Q: What does PET-OMat-S (machine-learned potential) give for Mg2SeTe [No. 123]?
A: The lowest optical phonon at the zone centre (negative if imaginary) is 30.45 cm⁻¹.

Task: estimate the PBEsol result for Ga5AlAs4N2 [No. 156].
Answer: calculated band gap 0.00 eV

Q: What does PBEsol give for MgIn2GeO6 [R3]?
A: The static permittivity is 12.8.

Task: estimate the PBEsol result for epsilon-Ti2N.
Answer: resistivity times mean free path, ρλ (along c) 7.415 10⁻¹⁶ Ω m²

Task: estimate the r2SCAN result for the Mg-Co compound MgCo5 [No. 189] (cell parameters taken from MgRh5) (remark: doubtful: a control may not isolate what it is meant to, or may not be quite as described).
Answer: lowest optical phonon at the zone centre (negative if imaginary) -335.9 cm⁻¹

Task: estimate the PET-OMat-S+D3(BJ) (machine-learned potential) result for InAl2Te3 [C2/m].
Answer: volume 31.8 Å³ per atom

Q: What does r2SCAN+rVV10 give for CuAl3P2Se2 [No. 115]?
A: The hole mass (harmonic mean over directions) is 0.649 m_e.

Q: What does PBEsol give for Mg3Hg5S5Te3 [No. 156]?
A: The energy of formation is -0.52 eV per atom.

Task: estimate the HSE06 result for SnPbGeTe3 [No. 9].
Answer: energy of formation -0.25 eV per atom

Q: What does r2SCAN give for the W-Pt compound WPt3 [No. 221]?
A: The lowest optical phonon at the zone centre (negative if imaginary) is 95.91 cm⁻¹.

Task: estimate the BEEF-vdW result for the Pd-Ni compound Pd5Ni [No. 123] (remark: without LO-TO splitting).
Answer: top optical phonon 222 cm⁻¹

Task: estimate the r2SCAN result for the Zr-Pt-Ru-Zn compound ZrPtRuZn [No. 216].
Answer: energy of formation -0.71 eV per atom

Task: estimate the PET-OMAD-S (machine-learned potential) result for TaPdSi (tantalum palladium silicide) [No. 62].
Answer: bulk modulus 203 GPa

Task: estimate the r2SCAN result for La6MoO12 (lanthanum molybdenum oxide) [No. 148].
Answer: volume 16.0 Å³ per atom

Q: What does PBEsol give for Mg3Zn3S2Te3Se [No. 8]?
A: The mean electron mass is 0.16 electron masses.

Task: estimate the MS-PBEl result for the Sr-Rh-Ga compound SrRhGa6 [No. 123].
Answer: energy of formation -0.48 eV per atom